DFT results

With DFT-r2SCAN, we obtain for cubic Ni2ScAl (Fm-3m, cubic) (remark: not checked against measurements) a Ni-p fraction of the projected DOS at the Fermi energy of 3 % and a PDOS_Ni-d(EF)/ΣPDOS(EF) of 51 %.